Calculated properties

crystal; symmetry; theory; compression modulus [GPa]
Ag5Sc4Ca; #123; r2SCAN; 75
Mg5Sr2As3N2; #139; r2SCAN; 68
Al2Ni6B; #225; r2SCAN; 205
SnPtSe; #29; r2SCAN; 117